Calculated properties

the gamma-sulphur(120) surface was studied in r2SCAN+rVV10, where its E_surf equals 0.1 J m⁻².

Within DFT-r2SCAN, the calcium tellurite(101) surface (Pnma, no. 62) is found to have an E_surf of 0.4 J m⁻².

the LiPd3H4(021) surface (Pbam, no. 55) was studied in DFT-r2SCAN, where its E_surf equals 0.9 J m⁻².

the Cs4GaAlBi4(120) surface (P21/m, no. 11) was studied in DFT-r2SCAN (remark: perhaps lowered by a distortion), where its E_surf equals 0.2 J m⁻².

the KNaLi2Mg2Si2S8(101) surface (P-4, no. 81) was studied in r2SCAN+rVV10, where its E_surf equals 0.6 J m⁻².

Within r2SCAN+rVV10, the (001) surface of K3LiCuSiAs3 (P21/m) is found to have an E_surf of 0.5 J m⁻².

Within r2SCAN+U, the BFO(212) surface (P4mm, no. 99) (remark: may be polar) is found to have an E_surf of 0.9 J m⁻².

the Tl4SrPbTi2S8(100) surface (P2, no. 3) was studied in r2SCAN+rVV10, where its E_surf equals 0.3 J m⁻².

The (10-10) surface of V3WN4 (P-6m2) was studied in DFT-r2SCAN, where its E_surf equals 2.8 J m⁻².

the Cs4MgBi2(10-17) surface (R-3m, no. 166) was studied in DFT-r2SCAN, where its E_surf equals 0.2 J m⁻².

Within DFT-r2SCAN, the (113) surface of Pd5TlAs (P4/mmm) is found to have an E_surf of 1.3 J m⁻².

the Bi2OI4(1-11) surface (P-1, no. 2) was studied in r2SCAN+rVV10, where its E_surf equals 0.2 J m⁻².